Computed values

Within DFT-LDA, hexagonal PtRu6Rh (P-6m2, #187) is found to have a D(E) averaged from about 0.2 eV below to about 0.2 eV above EF of 0.995 states/eV per atom. tetragonal CuNaC2 (P4/mmm, #123) was studied in DFT (PBEsol), where its optical constant k at λ = 193 nm equals 0.592. Within DD-RSH-CAM, monoclinic ZrS3 (P2_1/m, #11) is found to have a calculated direct gap Eg,dir of 2.222 eV. When ZrS3 (P21/m) is measured, the smallest direct gap is 2.57 eV (ZrSe3 type, single crystal, E perpendicular to b, optical absorption). Within WC, tetragonal NiV (P4/mmm, #123) (+1% uniaxial strain along [001]) is found to have a D(E) averaged from about 0.2 eV below to about 0.2 eV above EF of 0.915 states/eV per atom, a mean magnitude of the group velocity on the Fermi surface of 3.644 10⁵ m/s, a ΔE vs. the undeformed cell of 0.714 meV/atom and a uniaxial tensile stress (negative in compression) of 2.663 GPa. Within DFT (PBEsol), rhombohedral NiRh4 (R-3m, #166) (remark: without LO-TO splitting) is found to have an ω_max(Γ) of 271 1/cm. Sb6TeSe3 (Pm) (+1.2% biaxial strain in the (100) plane) was studied in CHGNet 0.3.0 (machine-learned potential), where its atomic volume equals 30.9 Å^3/atom. monoclinic Ag3KCs2O6 (C2/m, #12) was studied in MACE-MPA-0 (machine-learned potential), where its atomic volume equals 20.5 Å^3/atom. Within DFT (PBEsol), orthorhombic GaAlFe2Cr4 (Pmmn, #59) is found to have an atomic volume of 11.3 Å^3/atom.